Calculations on Pm-3m TmAu(100) on P-1 In4Sn3O12(001) with r2SCAN+rVV10 yield a shortest nearest-neighbor distance across the interface of 2.05 angstrom and a dipole potential step across the interface of -1.18 eV. Calculations on a film of orthorhombic Pd7Se4(100) on rhombohedral GeSb2Te4(0001) with r2SCAN+rVV10 (remark: this method failed a lab check: work of separation) yield a work of separation of 1.02 J m⁻². With r2SCAN+rVV10 with HSE06 band edges, we obtain for a film of orthorhombic Si2CN4(100) on tetragonal AgInSe2(110) a VBO (Si2CN4 − AgInSe2) of -1.11 eV and a CBO (Si2CN4 − AgInSe2) of 3.77 eV. With r2SCAN+rVV10, we obtain for a film of monoclinic V2O5(001) on orthorhombic CaSO4(100) a work of separation of 0.35 J m⁻², a shortest nearest-neighbor distance across the interface of 2.58 angstrom and a dipole potential step across the interface of -0.54 eV.